Calculated properties

r2SCAN molecular dynamics predicts that the W primary knock-on atom (PKA) in WS$_{2}$ (2H phase, S coordination 6, 150 atoms, 0 K, r2SCAN+rVV10 a and c, recoil ~3° from the direction opposite one bond, 42° from the nearest bond, polar angle 47° from c, impact parameter 1.3 Å relative to the S atom 3.8 Å ahead) (remark: not checked against measurements; from the kinematics of one head-on collision with a free atom) has a minimum hydrogen ion kinetic energy to reach the recoil threshold for any stable defect of 908 eV, a minimum helium ion kinetic energy to reach the recoil threshold for any stable defect of 236 eV, a minimum boron ion kinetic energy to reach the recoil threshold for any stable defect of 93.9 eV, a minimum fluorine ion kinetic energy to reach the recoil threshold for any stable defect of 58.0 eV, a minimum argon ion kinetic energy to reach the recoil threshold for any stable defect of 33.6 eV and a minimum arsenic ion kinetic energy to reach the recoil threshold for any stable defect of 23.9 eV. r2SCAN molecular dynamics predicts that the Te primary knock-on atom (PKA) in Sb$_{2}$Te$_{3}$ (quintuple-layer tetradymite, 3 bonded Sb, 140 atoms at 0 K with the r2SCAN+rVV10 lattice, PKA direction roughly 3° from [000-1], 121° from pointing at a bonded neighbour, its line passing 2.2 Å from the Sb atom 4.8 Å ahead) (remark: not checked against measurements; from the kinematics of one head-on collision with a free atom) has a minimum hydrogen ion kinetic energy to reach the recoil threshold for any stable defect of 334 eV, a minimum helium ion kinetic energy to reach the recoil threshold for any stable defect of 88.2 eV, a minimum boron ion kinetic energy to reach the recoil threshold for any stable defect of 36.1 eV, a minimum fluorine ion kinetic energy to reach the recoil threshold for any stable defect of 23.0 eV, a minimum argon ion kinetic energy to reach the recoil threshold for any stable defect of 14.3 eV and a minimum arsenic ion kinetic energy to reach the recoil threshold for any stable defect of 11.2 eV.